First-principles data

Crystal  Symmetry  Functional  Magnetic moment [Bohr magnetons per atom]
Zr₃Al₄C₆  R-3m  GGA-PBE  0.00
KCaBi  P6₃/mmc  r2SCAN+rVV10  0.00
BaHg₂F₆  P-6  r²SCAN  0.00
LiInTiO₄  Imma  r²SCAN  0.00